CdZn3SeTe3 [R3m], at 2 GPa / GGA-PBEsol (remark: doubtful) / static dielectric constant κ 11
AlBN2 [Pmn21], +2% biaxial strain in the (100) plane / r²SCAN / ΔE vs. the undeformed cell 12.43 meV per atom / mean in-plane normal stress in the tension-positive convention 12.53 GPa
H1 N1 Sr2 [P3̄m1] / rVV10 / V/N 20 Å³ per atom
B1 Co2 La1 Sn2 [P4/mmm] / PET-OMat-S (machine-learned potential) / frequency of the lowest Γ-point optical mode (negative values denote imaginary frequencies) 62.12 1/cm